1. bare (0001) face of ruthenium, reaction MoCl5 → MoCl4* + Cl* at a full inhibitor layer of acetylacetone (enol) (bound by Hacac → C5H7O2* + ½ H2; 2.5 per nm²), less one molecule per cell,, 1.57 nm² slab cell, gas phase at 10 Pa: transition-state theory on optB88-vdW//r²SCAN+rVV10 (remark: not checked against measurements; its electronic state is in doubt; with estimated vibrations) log₁₀ of the net reaction rate per surface site (s⁻¹) at 250 °C, side reactions ignored 4.1, log₁₀ of the net reaction rate per surface site (s⁻¹) at 400 °C, side reactions ignored 4.1, log₁₀ of the net reaction rate per surface site (s⁻¹) at 550 °C, side reactions ignored 4.0
2. NH<sub>2</sub>/NH-terminated amorphous Si<sub>3</sub>N<sub>4</sub> (4.3 NH<sub>2</sub>/nm², 4.3 NH/nm²), reaction [C2H3O2]* + MoO2Br2 → Br* + [C2H3O2]MoO2Br at a full inhibitor layer of acetic acid (bound by AcOH + NH2* → C2H3O2* + NH3; 4.3 per nm²), less one molecule per cell,, 1.16 nm² slab cell, gas phase at 10 Pa: transition-state theory on r²SCAN+rVV10 (remark: not checked against measurements; from a constrained structure, not a true saddle; its edge-sharing tetrahedra may be unusually reactive; one patch of a glass that a learned potential made; the slab has a lower form; with estimated vibrations) log₁₀ of the net reaction rate per surface site (s⁻¹) at 250 °C, side reactions ignored -8.8, log₁₀ of the net reaction rate per surface site (s⁻¹) at 400 °C, side reactions ignored -7.0, log₁₀ of the net reaction rate per surface site (s⁻¹) at 550 °C, side reactions ignored -5.9
3. clean TiN(100), reaction MoO2Cl2 → MoO2Cl2* (between the inhibitors) at a full inhibitor layer of acetylacetone (enol) (bound by Hacac → C5H7O2* + ½ H2; 3.4 per nm²), less one molecule per cell,, 1.78 nm² slab cell, gas phase at 10 Pa: transition-state theory on optB88-vdW//r²SCAN+rVV10 (remark: not checked against measurements; from a constrained structure, not a true saddle; the adsorbed precursor is ionized, so this holds only at about one per cell; the top may be a constrained point on the way into the layer; with estimated vibrations) log₁₀ of the net reaction rate per surface site (s⁻¹) at 250 °C, side reactions ignored 4.2, log₁₀ of the net reaction rate per surface site (s⁻¹) at 400 °C, side reactions ignored 4.1, log₁₀ of the net reaction rate per surface site (s⁻¹) at 550 °C, side reactions ignored 3.9
4. bare (110) face of tungsten, reaction [C6H4N3]H* + HfCp(NMe2)3 → [C6H4N3]Hf(C5H5)(NMe2)2* + HNMe2 (HfCp(NMe2)3 = (cyclopentadienyl)tris(dimethylamido)hafnium) at a full inhibitor layer of benzotriazole (bound by benzotriazole → C6H5N3*; 2.0 per nm²), 1.48 nm² slab cell, gas phase at 10 Pa: transition-state theory on optB88-vdW//r²SCAN+rVV10 (remark: not checked against measurements; a spectator ligand has slipped on or left its metal; from a constrained structure, not a true saddle; with estimated vibrations) log₁₀ of the net reaction rate per surface site (s⁻¹) at 150 °C, side reactions ignored -5.8, log₁₀ of the net reaction rate per surface site (s⁻¹) at 250 °C, side reactions ignored -5.9, log₁₀ of the net reaction rate per surface site (s⁻¹) at 350 °C, side reactions ignored -6.1